Simulation summary

MgAl2O4 spinel (Fd-3m), W on Al's site by DD-RSH-CAM (remark: spin-orbit coupling matters here, and is left out; less sure for a partly filled d or f shell; a charge may not be stable; the host's gap may be too wide) → (-1/-2) double acceptor level above the valence band 9.04 eV, (-1/-2) double acceptor level below the conduction band 0.20 eV
non-crystalline Ru48Si12O40, rapidly cooled from the melt, vibrations excluded by PBEsol + Kubo-Greenwood (remark: the same calculation in r2SCAN missed its lab check on glasses; the true value may be far higher, owing to localization; its elements have begun to separate, so it may depend on the cell's size; not fully relaxed; a learned potential made the glass) → residual dc resistivity 321 micro-ohm cm
non-crystalline In–Ga–Zn oxide with [In]:[Ga]:[Zn] = 2:1:3, O atom (neighbours In at 2.03 Å (which has 6 O), In at 2.08 Å (5 O), In at 2.08 Å (6 O)), melt-quench model no. 4, without defects, 1 eV smearing, energy calibration from the experimental ZnO peak position by r2SCAN with half a core hole (remark: such values missed their lab check; a learned potential made the glass) → O K-edge absorption threshold (taken at a cross-section of 0.25 Mb) 531.42 eV, centroid energy of the O K-edge absorption spectrum between 528 and 548 eV 538.60 eV, O K-edge NEXAFS peak position (1st of 2) 533.2 eV, energy of the 2nd of 2 maxima in the oxygen K-edge X-ray absorption spectrum 540.6 eV
non-crystalline In–Ga–Zn oxide with [In]:[Ga]:[Zn] = 1:3:2, hydroxyl's H at interstitial H (charge -1; with two electrons trapped on metals) by HSE06 on r2SCAN geometries (remark: such values missed their lab check, which had only other elements; a learned potential made the glass; some sites may ionize in a larger cell; some sites include a lasting rearrangement of the glass; most sites are probably less stable than at charge +1) → ²H C_Q magnitude (mean of the 4 sites on O bonded to 1 In and 1 Zn) 0.257 MHz